With DFT (PBEsol), we obtain for the (10-10) surface of Mg5Bi (R32) (4.8 Å film) a calculated band gap of 0.00 eV.